DFT results

When monoclinic Al4Ta3NbO16 (space group C2, monoclinic) is calculated with HSE06, the calculated smallest valence-to-conduction band gap at the same k-point is 4.877 eV.

We ran r2SCAN+D3(BJ)-ATM on Sc4P3S (space group Cmmm) (+0.8% biaxial strain in the (100) plane) and found that its atomic volume is 18.5 Å^3/atom.

When monoclinic ordered Hf0.8Zr0.2S2 (space group C2/m, monoclinic) is calculated with rev-vdW-DF2, the atomic volume is 22.0 Å^3/atom.

We ran PBEsol on monoclinic In6Se5 (space group C2/m, monoclinic) and found that its atomic volume is 25.5 Å^3/atom.